First-principles data

Y6C2NTe3 (C2/m), (010) surface, 5.6 Å film / r²SCAN+SOC (remark: doubtful: it includes the strain energy of another functional's geometry) / surface formation energy 1.36 J/m2
Pt<sub>2</sub>CuZn intermetallic (R-3m, rhombohedral), (11-20) slab, 6.9 Å thin film / optB88-vdW (remark: doubtful: it includes the strain energy of another functional's geometry) / surface formation energy 1.79 J/m2
Cu2Sb-type manganese aluminum germanide(1 0 0) slab, 3.8 Å thin film / PET-OMat-S (machine-learned potential) / surface formation energy 1.29 J/m2
CsPSSe<sub>2</sub>(1 1 0) slab (Immm, orthorhombic), 22.7 Å thin film / DFT (LDA) (remark: doubtful: it includes the strain energy of another functional's geometry) / surface formation energy 0.12 J/m2
EuIrSn2 (Cmcm), (001) surface, 3.7 Å film / DFT-HSE06 (remark: doubtful: it includes the strain energy of another functional's geometry) / surface formation energy 1.06 J/m2
Pd<sub>2</sub>Ni<sub>2</sub>Zn<sub>3</sub> intermetallic (R-3m, rhombohedral), (1 1 0) slab, 10.5 Å thin film / DFT-HSE06 (remark: doubtful: it includes the strain energy of another functional's geometry) / surface formation energy 1.36 J/m2
YMn2PN (Cmcm), (1 0 0) facet, 5.4 Å film / SOGGA (remark: doubtful: it includes the strain energy of another functional's geometry) / surface formation energy 2.32 J/m2
Pd2CuAl (I4/mmm), (100) surface, 12.0 Å film / DFT-r2SCAN / surface formation energy 1.70 J/m2
PtNi8 (I4/mmm), (100) surface, 11.2 Å film / PET-OMat-S (machine-learned potential) / surface formation energy 2.26 J/m2
niobium palladium silicide (NbPdSi) (Pnma, orthorhombic), (0 1 0) slab, 7.5 Å thin film / DFT-r2SCAN / surface formation energy 2.44 J/m2
rubidium cadmium zinc oxide (Rb<sub>2</sub>CdZn<sub>2</sub>O<sub>4</sub>) (C2/m, monoclinic), (1 1 0) slab, 9.8 Å thin film / MACE-MPA-0 (machine-learned potential) / surface formation energy 0.40 J/m2
BaPdSn3 (I4mm), (100) surface, 9.8 Å film / BEEF-vdW (remark: doubtful: it includes the strain energy of another functional's geometry) / surface formation energy 0.56 J/m2
YSc<sub>2</sub>Al intermetallic (P4mm, tetragonal), (1 1 0) slab, 4.7 Å thin film / BEEF-vdW (remark: doubtful: it includes the strain energy of another functional's geometry) / surface formation energy 1.13 J/m2
barium strontium palladium phosphide (BaSrPd<sub>2</sub>P<sub>2</sub>) (P-3m1, trigonal), (11-20) slab, 4.1 Å thin film / DFT-r2SCAN / surface formation energy 0.89 J/m2
RhGe4 (P3121), (10-10) surface, 3.6 Å film / r²SCAN+rVV10 / surface formation energy 1.18 J/m2
BaSe<sub>2</sub>S(1 0 0) slab (P-42<sub>1</sub>m, tetragonal), 14.1 Å thin film / DFT-PBEsol / surface formation energy 0.39 J/m2